Crystal; Symmetry; System; experimental value; Theory; Remark; Result
monoclinic La2AgAuIn2Ga4; C2, monoclinic; under biaxial strain of -0.8% in the (001) plane; -; r2SCAN-L; -; D(E) averaged from about 0.2 eV below to about 0.2 eV above EF 0.316 states/eV per atom
orthorhombic TaPd2; Cmcm, orthorhombic; -; -; LDA; -; D(E) averaged from about 0.2 eV below to about 0.2 eV above EF 0.634 states/eV per atom
rhombohedral In5N2P3; R3m, rhombohedral; -; -; r2SCAN; without LO-TO splitting; maximum zone-center phonon frequency (no LO-TO splitting) 533 cm⁻¹
monoclinic SnPb3F4Br4; Cm, monoclinic; -; -; rVV10; without LO-TO splitting; maximum zone-center phonon frequency (no LO-TO splitting) 330 cm⁻¹
Ta5V; Cmmm; -; -; PBEsol; -; bulk modulus B0 205 GPa
orthorhombic MnAlSn; Pnma, orthorhombic; under biaxial strain of -0.8% in the (001) plane; -; TPSS; -; calculated energy band gap 0.52 eV
monoclinic ordered Sn0.5Ge0.5Se2; C2, monoclinic; -3% [100] uniaxial strain; -; HSE06; -; "calculated Eg (direct) 2.424 eV; strain energy Es 1.212 meV/atom; uniaxial stress (tension positive) -0.419 GPa"
trigonal CdZn2Se3; P3m1, trigonal; at 4.5 GPa; -; LDA; -; calculated Eg (direct) 0.829 eV
monoclinic Sc2InTe2S2; C2/m, monoclinic; -; -; PET-OMat-S (machine-learned potential); -; Debye temperature ΘD from the average sound velocity 187.3 K
hexagonal Sr2AuGa3; P-6m2, hexagonal; -; -; SevenNet-0 (machine-learned potential); without LO-TO splitting; maximum zone-center phonon frequency (no LO-TO splitting) 167 cm⁻¹
hexagonal Rh3Cd; P63/mmc, hexagonal; -; -; PET-MAD-S 1.6 (machine-learned potential); -; lowest ω_opt(Γ) (< 0 if imaginary) 28.75 cm⁻¹
monoclinic Pb2MgSnSe4; P2/m, monoclinic; +1.5% [010] uniaxial strain; -; r2SCAN; without LO-TO splitting; maximum zone-center phonon frequency (no LO-TO splitting) 178 cm⁻¹
hexagonal RbY2TlS4; P-6m2, hexagonal; -; -; HSE06+BSE; -; n_BSE(589 nm) 2.645
orthorhombic Ca2PdO4; Cmmm, orthorhombic; -; -; SCAN+rVV10; -; E_f -2.26 eV per atom
orthorhombic Ta2O5 (tantalum pentoxide); Pmmn, orthorhombic; -; Ta2O5 (phase not stated): thermal conductivity = 0.2 W/(m K) (thin film coating, photothermal displacement); PBEsol; -; "lattice thermal conductivity (κxx + κyy + κzz)/3 at 300 K 11.74 W/(m K); lattice thermal conductivity (κxx + κyy + κzz)/3 at 300 K with one isotope per element 11.74 W/(m K)"
trigonal Sn2P2Te5; P-3m1, trigonal; at the lattice parameters of Ge2P2Te5; -; BEEF-vdW; doubtful: so small a gap may close between the k-points; calculated energy band gap 0.04 eV
eta-AuSn4; Ccce; +1.6% biaxial strain in the (001) plane; -; TM; -; "D(E) averaged from about 0.2 eV below to about 0.2 eV above EF 0.451 states/eV per atom; strain energy Es 2.796 meV/atom; half-trace of the in-plane stress tensor (compression negative) 1.316 GPa"
cubic Ca4Pt; Pm-3m, cubic; -; -; LDA; doubtful: it includes the strain energy of another functional's geometry; E_f -0.41 eV per atom
monoclinic La3Fe2RuCo6; C2/m, monoclinic; -; -; PBEsol; doubtful: it relaxed to a cell whose proportions differ from the given one's by over 8%; magnetization M 0.69 μ_B/atom
tetragonal Ti4WRu3; I4/mmm, tetragonal; -; -; PBEsol; -; bulk modulus B0 224 GPa
Zr4RuCu; Cmmm; -; -; PBEsol; -; calculated energy band gap 0.00 eV
hexagonal TiNiP; P-6m2, hexagonal; -; -; LDA; -; atomic volume 12.5 Å3/atom
orthorhombic RbNa2AgSO; Pmn21, orthorhombic; -; -; r2SCAN; doubtful: the cell and its end members may not have kept one structure; mixing enthalpy with respect to Pnnm RbNa2AgO2 and Pnnm RbNa2AgS2 22.10 meV/atom
monoclinic Pd2AgAu; P2/m, monoclinic; -; -; PBEsol; -; atomic volume 15.6 Å3/atom
elpasolite CLYB; -; -; -; HSE06; -; atomic volume 34.5 Å3/atom
tetragonal Ni2B (dinickel boride); I4/mcm, tetragonal; -; -; HSE06; without LO-TO splitting; maximum zone-center phonon frequency (no LO-TO splitting) 459 cm⁻¹
tetragonal ZnHfN2; I-42d, tetragonal; -; -; WC; doubtful; hole conductivity effective mass (directional harmonic mean) 1.367 m_e
monoclinic Ag2CO3 (silver carbonate); P21/m, monoclinic; at 5 GPa; -; HSE06; without LO-TO splitting; maximum zone-center phonon frequency (no LO-TO splitting) 1594 cm⁻¹
tetragonal ScZrCoZn; P4mm, tetragonal; -; -; PBEsol; -; "speed of sound (longitudinal, polycrystalline) 5.069 km/s; transverse sound velocity vt of the polycrystalline aggregate 2.562 km/s; Debye temperature ΘD from the average sound velocity 335.7 K"
monoclinic RuAl (ruthenium aluminide); P2/m, monoclinic; -; -; r2SCAN+rVV10; -; D(E) averaged from about 0.4 eV below to about 0.4 eV above EF 0.740 states/eV per atom
cubic HfNbV4; F-43m, cubic; -; -; PET-OMat-S (machine-learned potential); -; atomic volume 15.7 Å3/atom
tetragonal ordered AlP0.8As0.2; I-4m2, tetragonal; -; -; r2SCAN; -; hole conductivity effective mass (directional harmonic mean) 0.380 m_e